LDA gives the (010) facet of orthorhombic HfCoSi (Pnma, #62) (3.8 Å film) (remark: doubtful: it includes the strain energy of another functional's geometry) a surface energy of 2.73 J/m2. TM gives the (001) facet of monoclinic YS₂ (P2₁/c, #14) (3.9 Å film) (remark: doubtful: it includes the strain energy of another functional's geometry) a surface energy of 0.59 J/m2. PET-OMAD-S (machine-learned potential) predicts that the (101) facet of tetragonal TaRu₂ (I4₁/amd, #141) (7.6 Å film) has a surface energy of 3.18 J/m2. HISS gives the (001) facet of orthorhombic LaAgZn₂ (Pnma, #62) (15.3 Å film) (remark: doubtful: it includes the strain energy of another functional's geometry) a surface energy of 0.89 J/m2. r2SCAN-L gives the (010) facet of orthorhombic BaMgF₄ (Cmcm, #63) (14.4 Å film) (remark: doubtful: it includes the strain energy of another functional's geometry) a surface energy of 0.34 J/m2. r2SCAN predicts that the (11-20) surface of AgSn2Sb (R-3m) (8.4 Å film) has a surface energy of 0.44 J/m2. rMS-RPBEl predicts that the (001) facet of tetragonal Cu₂Ge (P4/nmm, #129) (11.9 Å film) (remark: doubtful: it includes the strain energy of another functional's geometry) has a surface energy of 0.84 J/m2. PBEsol gives the (001) facet of tetragonal AuHf (P4/nmm, #129) (12.5 Å film) a surface energy of 2.53 J/m2.